{"formula": "Hf2ZrSn2S10", "sg": "Cm", "case": "sheet, 1 layer", "xc": "rVV10", "formation enthalpy [eV/atom]": -1.09}
{"formula": "Cu2SiSeTe2", "sg": "Cmc21", "xc": "r2SCAN meta-GGA", "formation enthalpy [eV/atom]": -0.16}
{"formula": "HfTiZr8In2", "sg": "C2/m", "xc": "r2SCAN meta-GGA", "formation enthalpy [eV/atom]": -0.14}
{"formula": "Li4SO3H4", "sg": "Pm", "xc": "RPA@r²SCAN", "formation enthalpy [eV/atom]": -1.45}
{"formula": "Hg2SO4", "sg": "P2/c", "experiment": "formation enthalpy -743.09 kJ/mol, or -1.1002 eV/atom (298 K)", "xc": "r²SCAN+D3(BJ)", "formation enthalpy [eV/atom]": -1.10}
{"formula": "Al3Ga5C6", "sg": "Pm", "xc": "PBEsol+D3(BJ)", "remark": "doubtful: it includes the strain energy of another functional's geometry", "formation enthalpy [eV/atom]": 0.30}
{"formula": "AgCu2GaS4", "sg": "Pmn21", "xc": "GAM", "remark": "doubtful: it includes the strain energy of another functional's geometry", "formation enthalpy [eV/atom]": -0.16}
{"formula": "Na5AuBrCl3", "sg": "Cm", "xc": "SCAN", "remark": "doubtful: it includes the strain energy of another functional's geometry", "formation enthalpy [eV/atom]": -1.66}